| formula | symmetry | case | theory | remark | result |
|---|---|---|---|---|---|
| GaBeCuSe3 | I-42d | temperature: 300 | Boltzmann equation in r²SCAN | - | mean lattice thermal conductivity in r2SCAN at 300 K 8.9 W/(m K); lattice thermal conductivity in its worst direction at 300 K by the Boltzmann equation in r2SCAN 7.31 W/(m K); ratio of the best direction's lattice thermal conductivity to the worst's at 300 K by the Boltzmann equation in r2SCAN 1.33; mean width of the phonons, as a share of their frequency, at 300 K by the Boltzmann equation in r2SCAN 1.16 %; share of the lattice thermal conductivity that is tunnelling between modes at 300 K by the Boltzmann equation in r2SCAN 2.48 % |
| SnLa2O | Cmcm | temperature: 300 | Boltzmann equation in r²SCAN | without scattering by electrons; metallic, and in good metals electrons carry most of the heat; the lattice part leaves out scattering by electrons, so may be too high | mean lattice thermal conductivity in r2SCAN at 300 K 3.2 W/(m K); lattice thermal conductivity in its worst direction at 300 K by the Boltzmann equation in r2SCAN 2.65 W/(m K); ratio of the best direction's lattice thermal conductivity to the worst's at 300 K by the Boltzmann equation in r2SCAN 1.44 |
| Pd2CoF9 | P-3 | temperature: 300 | Boltzmann equation in r²SCAN | without scattering by spins | mean lattice thermal conductivity in r2SCAN at 300 K 8.5 W/(m K); lattice thermal conductivity in its worst direction at 300 K by the Boltzmann equation in r2SCAN 7.39 W/(m K); ratio of the best direction's lattice thermal conductivity to the worst's at 300 K by the Boltzmann equation in r2SCAN 1.46 |
| Al4SiC4 | Pnma | temperature: 300 | Boltzmann equation in r²SCAN | - | mean lattice thermal conductivity in r2SCAN at 300 K 18.6 W/(m K); lattice thermal conductivity in its worst direction at 300 K by the Boltzmann equation in r2SCAN 16.55 W/(m K); ratio of the best direction's lattice thermal conductivity to the worst's at 300 K by the Boltzmann equation in r2SCAN 1.23; mean width of the phonons, as a share of their frequency, at 300 K by the Boltzmann equation in r2SCAN 1.99 %; share of the lattice thermal conductivity that is tunnelling between modes at 300 K by the Boltzmann equation in r2SCAN 4.12 % |
| VMnO4 | Cmcm | temperature: 300 | Boltzmann equation in r²SCAN | without scattering by spins | mean lattice thermal conductivity in r2SCAN at 300 K 6.68 W/(m K); lattice thermal conductivity in its worst direction at 300 K by the Boltzmann equation in r2SCAN 5.52 W/(m K); ratio of the best direction's lattice thermal conductivity to the worst's at 300 K by the Boltzmann equation in r2SCAN 1.32 |
| GdCa3Te4 | R-3m | temperature: 300 | Boltzmann equation in r²SCAN | without scattering by electrons or spins; metallic, and in good metals electrons carry most of the heat; the lattice part leaves out scattering by electrons, so may be too high | mean lattice thermal conductivity in r2SCAN at 300 K 4.4 W/(m K); lattice thermal conductivity in its worst direction at 300 K by the Boltzmann equation in r2SCAN 3.88 W/(m K); ratio of the best direction's lattice thermal conductivity to the worst's at 300 K by the Boltzmann equation in r2SCAN 1.20 |
| SnCdCu2SeS3 | Cm | temperature: 300 | Boltzmann equation in r²SCAN | - | mean lattice thermal conductivity in r2SCAN at 300 K 5.43 W/(m K); lattice thermal conductivity in its worst direction at 300 K by the Boltzmann equation in r2SCAN 4.85 W/(m K); ratio of the best direction's lattice thermal conductivity to the worst's at 300 K by the Boltzmann equation in r2SCAN 1.21; mean width of the phonons, as a share of their frequency, at 300 K by the Boltzmann equation in r2SCAN 3.12 %; share of the lattice thermal conductivity that is tunnelling between modes at 300 K by the Boltzmann equation in r2SCAN 1.92 % |
| TaLiTeO6 | P-31c | temperature: 300 | Boltzmann equation in r²SCAN | - | mean lattice thermal conductivity in r2SCAN at 300 K 12.81 W/(m K); lattice thermal conductivity in its worst direction at 300 K by the Boltzmann equation in r2SCAN 10.39 W/(m K); ratio of the best direction's lattice thermal conductivity to the worst's at 300 K by the Boltzmann equation in r2SCAN 1.70; mean width of the phonons, as a share of their frequency, at 300 K by the Boltzmann equation in r2SCAN 1.55 %; share of the lattice thermal conductivity that is tunnelling between modes at 300 K by the Boltzmann equation in r2SCAN 3.35 % |
| Sn5Te6 | C2/m | temperature: 300 | Boltzmann equation in r²SCAN | without scattering by electrons; metallic, and in good metals electrons carry most of the heat; the lattice part leaves out scattering by electrons, so may be too high | mean lattice thermal conductivity in r2SCAN at 300 K 1.1 W/(m K); lattice thermal conductivity in its worst direction at 300 K by the Boltzmann equation in r2SCAN 0.92 W/(m K); ratio of the best direction's lattice thermal conductivity to the worst's at 300 K by the Boltzmann equation in r2SCAN 1.51 |
| InLaO | P4/nmm | temperature: 300 | Boltzmann equation in r²SCAN | without scattering by electrons; metallic, and in good metals electrons carry most of the heat; the lattice part leaves out scattering by electrons, so may be too high | mean lattice thermal conductivity in r2SCAN at 300 K 2.26 W/(m K); lattice thermal conductivity in its worst direction at 300 K by the Boltzmann equation in r2SCAN 0.97 W/(m K); ratio of the best direction's lattice thermal conductivity to the worst's at 300 K by the Boltzmann equation in r2SCAN 2.99 |
| Be2ZnTe3 | Imm2 | temperature: 300 | Boltzmann equation in r²SCAN | - | mean lattice thermal conductivity in r2SCAN at 300 K 20.25 W/(m K); lattice thermal conductivity in its worst direction at 300 K by the Boltzmann equation in r2SCAN 17.62 W/(m K); ratio of the best direction's lattice thermal conductivity to the worst's at 300 K by the Boltzmann equation in r2SCAN 1.33; mean width of the phonons, as a share of their frequency, in r2SCAN at 300 K 0.6 %; share of the lattice thermal conductivity that is tunnelling between modes at 300 K by the Boltzmann equation in r2SCAN 0.33 % |
| MnCd3Te4 | I-42m | temperature: 300 | Boltzmann equation in r²SCAN | without scattering by spins | mean lattice thermal conductivity in r2SCAN at 300 K 4.9 W/(m K); lattice thermal conductivity in its worst direction at 300 K by the Boltzmann equation in r2SCAN 4.74 W/(m K); ratio of the best direction's lattice thermal conductivity to the worst's at 300 K by the Boltzmann equation in r2SCAN 1.05 |
| MoTiN2 | P6_3/mmc | temperature: 300 | Boltzmann equation in r²SCAN | without scattering by electrons; metallic, and in good metals electrons carry most of the heat; the lattice part leaves out scattering by electrons, so may be too high | mean lattice thermal conductivity in r2SCAN at 300 K 45.9 W/(m K); lattice thermal conductivity in its worst direction at 300 K by the Boltzmann equation in r2SCAN 33.77 W/(m K); ratio of the best direction's lattice thermal conductivity to the worst's at 300 K by the Boltzmann equation in r2SCAN 1.54 |
| yttrium oxyorthogermanate (Y2GeO5) | C2/c | temperature: 300 | Boltzmann equation in r²SCAN | - | mean lattice thermal conductivity in r2SCAN at 300 K 3.2 W/(m K); lattice thermal conductivity in its worst direction at 300 K by the Boltzmann equation in r2SCAN 3.02 W/(m K); ratio of the best direction's lattice thermal conductivity to the worst's at 300 K by the Boltzmann equation in r2SCAN 1.11; mean width of the phonons, as a share of their frequency, at 300 K by the Boltzmann equation in r2SCAN 2.17 %; share of the lattice thermal conductivity that is tunnelling between modes at 300 K by the Boltzmann equation in r2SCAN 16.74 % |
| GaLiK2F6 | Fm-3m | temperature: 300 | Boltzmann equation in r²SCAN | - | mean lattice thermal conductivity in r2SCAN at 300 K 2.35 W/(m K); lattice thermal conductivity in its worst direction at 300 K by the Boltzmann equation in r2SCAN 2.35 W/(m K); ratio of the best direction's lattice thermal conductivity to the worst's at 300 K by the Boltzmann equation in r2SCAN 1.00; mean width of the phonons, as a share of their frequency, at 300 K by the Boltzmann equation in r2SCAN 5.14 %; share of the lattice thermal conductivity that is tunnelling between modes at 300 K by the Boltzmann equation in r2SCAN 17.13 % |
| spinel manganese thiochromite | Fd-3m | temperature: 300 | Boltzmann equation in r²SCAN | without scattering by spins | mean lattice thermal conductivity in r2SCAN at 300 K 18.24 W/(m K); lattice thermal conductivity in its worst direction at 300 K by the Boltzmann equation in r2SCAN 18.24 W/(m K); ratio of the best direction's lattice thermal conductivity to the worst's at 300 K by the Boltzmann equation in r2SCAN 1.00 |